According to r2SCAN, ScZnIn2 in Cmcm has a lattice parameter a of 6.219 Å, a lattice parameter b of 10.49 Å, a c-axis lattice parameter of 5.012 Å, a density ρ of 6.906 g/cm³, a mean nearest-neighbour (NN) spacing of 3.007 Å and a minimum interatomic distance of 2.992 Å.

At the r2SCAN level, GeSi$_{11}$ in C222 shows a lattice parameter a of 5.460 Å, a lattice parameter b of 16.38 Å and a c-axis lattice parameter of 5.460 Å.

According to r2SCAN, nitrogen-site sulfur (next to 6 Ti) in Ti$_{5}$Hf$_{2}$C$_{2}$N$_{5}$ in P-1 (1 in 10) has a lattice parameter a of 3.141 Å, a lattice parameter b of 6.975 Å, a c-axis lattice parameter of 7.608 Å, a mean dopant-site bond length (CN = 6) of 2.358 Å and a ΔV$_{atom}$/V$_{atom}$ of 3.689 %.

At the r2SCAN level, sulfur-site iodine in Sc$_{4}$PSe$_{2}$S in P2/m (1 in 4) shows a lattice parameter a of 6.631 Å, a lattice parameter b of 3.810 Å, a c-axis lattice parameter of 6.666 Å, a mean dopant-site bond length (CN = 6) of 2.917 Å and a ΔV$_{atom}$/V$_{atom}$ of 2.825 %.

According to r2SCAN, sulfur-site bromine in IrGaS in Pmn2$_{1}$ (1 in 8) has a lattice parameter a of 2.964 Å, a lattice parameter b of 5.469 Å, a c-axis lattice parameter of 6.174 Å, a mean dopant-site bond length (CN = 4) of 2.589 Å and a ΔV$_{atom}$/V$_{atom}$ of 2.378 %.

According to HSE06, oxygen-site carbon (site 3 of 3) in SrTa$_{4}$O$_{11}$ in P6$_{3}$22 (1 in 22) has a lattice parameter a of 6.308 Å, a c-axis lattice parameter of 12.46 Å, a mean dopant-site bond length (CN = 2) of 2.134 Å and a ΔV$_{atom}$/V$_{atom}$ of 1.638 %.

At the HSE06 level, Co substituting for Si in Mg2SiO4 in Cmc21 (1 in 10) shows a lattice parameter a of 2.765 Å, a lattice parameter b of 9.379 Å, a c-axis lattice parameter of 9.375 Å, a mean dopant-site bond length (CN = 6) of 1.880 Å and a ΔV$_{atom}$/V$_{atom}$ of 0.456 %.

At the PBEsol level, TiMn$_{2}$Sb in Fm-3m shows a lattice parameter a of 5.995 Å.

According to r2SCAN, aluminum-site silicon in Ti$_{2}$IrPtCu$_{2}$Al$_{2}$ in P-4m2 (1 in 8) has a lattice parameter a of 4.298 Å, a c-axis lattice parameter of 6.076 Å, a mean dopant-site bond length (CN = 8) of 2.610 Å and a ΔV$_{atom}$/V$_{atom}$ of -0.440 %.

At the PBEsol level, ordered In$_{0.75}$Ga$_{0.25}$As$_{0.25}$Sb$_{0.75}$ in Cm shows a lattice parameter a of 7.724 Å, a lattice parameter b of 4.470 Å, a c-axis lattice parameter of 14.84 Å, a density ρ of 5.627 g/cm³, a mean nearest-neighbour (NN) spacing of 2.689 Å and a mean interatomic distance between gallium and its 4 nearest neighbouring atoms of 2.690 Å.

At the r2SCAN level, GaAl4P2As3 in Cm shows a lattice parameter a of 13.12 Å, a lattice parameter b of 11.86 Å and a c-axis lattice parameter of 9.688 Å.

According to r2SCAN, Ba4Ir2O9 in P-3m1 has a lattice parameter a of 5.863 Å, a c-axis lattice parameter of 8.064 Å, a density ρ of 7.456 g/cm³, a mean nearest-neighbour (NN) spacing of 2.165 Å and a mean interatomic distance between barium and its 6 nearest neighbouring atoms of 2.786 Å.